DFT results

Q: What does DFT (PBEsol) give for Ge1 Ni1 Pd1 (P3m1, No. 156) ((0001)-plane biaxial strain: +1.6%) (remark: doubtful: it relaxed to a cell whose proportions differ from the given one's by over 8%)?
A: The electronic DOS in a window of about ±0.2 eV centered on the Fermi energy is 0.568 states/eV per atom, the E_strained − E_unstrained is 3.488 meV/atom and the half-trace of the in-plane stress tensor (compression negative) is 3.248 GPa.

Task: estimate the revPBE result for Ag1 Cu3 Pt2 (Pm, No. 6) (with the lattice vectors of Ni2AgCu3).
Answer: electronic DOS in a window of about ±0.2 eV centered on the Fermi energy 0.302 states/eV per atom

Task: estimate the DFT (PBEsol) result for tungsten trisulfide (WS3) (Pm-3m, No. 221).
Answer: electronic DOS in a window of about ±0.2 eV centered on the Fermi energy 0.623 states/eV per atom, Hill shear modulus 44.14 GPa, Hill-averaged Young's modulus 116.0 GPa, C11 238.0 GPa, C12 37.24 GPa and C44 23.59 GPa

Q: What does DFT (PBEsol) give for Co1 Ge2 Ir1 Mn2 (P-6m2, No. 187) (under biaxial strain of +2% in the (0001) plane, other dimensions fixed)?
A: The electronic DOS in a window of about ±0.2 eV centered on the Fermi energy is 0.720 states/eV per atom, the spin polarization P close to the Fermi level is -6.66 %, the maximum local spin moment is 2.859 μ_B and the half-trace of the in-plane stress tensor (compression negative) is 8.748 GPa.